{"compound": "ordered SnS0.4Se0.4Te0.2", "space_group": "#160", "system": "constrained to the Ge5S2Se2Te lattice", "method": "DFT (r2SCAN)", "density of states within about 0.2 eV of the Fermi level [states/eV per atom]": 0.158}
{"compound": "Cl2Fr2K2O", "space_group": "#139", "method": "DFT (PBEsol)", "shear modulus (Hill average) [GPa]": 5.74, "Young's modulus (Hill average) [GPa]": 15.20, "elastic constant C11 [GPa]": 37.02, "elastic constant C12 [GPa]": 9.39, "elastic constant C13 [GPa]": 4.87}
{"compound": "MoRhNi", "space_group": "P63/mmc", "method": "DFT-LDA", "remark": "doubtful", "formation energy [eV/atom]": 0.05}
{"compound": "ordered In0.25Al0.75N", "space_group": "#38", "system": "-1.5% isotropic strain within the (001) plane", "method": "TASK", "calculated smallest direct gap [eV]": 3.121}